DFT results

When Ta substituting for Al at the Σ5 (310)[001] symmetric tilt grain boundary in L12 Al3Sc (0.95 solute atoms per nm²) is calculated with PBEsol (remark: not checked against measurements), the most-stable-site segregation energy, bulk Al3Sc same-site reference, negative when bound is -1.43 eV.